crystal, space group, case, functional, remark, result
Ti3ScC4, "Pm-3m, no. 221", (211)-oriented surface, r²SCAN, -, vacuum work function 2.5 eV
Sn3Au8, "R-3c, no. 167", (01-12)-oriented surface, r²SCAN, -, surface energy γ 0.4 J m-2
AlSiP3, "Pnma, no. 62", neutral missing aluminum atom (VAl), r²SCAN, -, change in net spin moment caused by a single vacancy 0.00 Bohr magnetons
KTaP2O8, "C2/m, no. 12", -, r2SCAN+rVV10, -, incompressibility 39 GPa
Cd4HgTe5, "R3m, no. 160", cobalt interstitial (Co_i), r2SCAN+rVV10, with the framework broken, binding energy (BE) of one additional Co atom -1.98 eV
TaTi3, "Fm-3m, no. 225", -, r²SCAN, -, magnetic moment per atom 0.3 Bohr magnetons per atom
LuPt8, I4/mmm, (411) surface, r²SCAN, -, surface energy γ 1.9 J m-2
double perovskite WMgBa2O6, -, (110)-oriented surface, r2SCAN+rVV10, -, surface energy γ 1.4 J m-2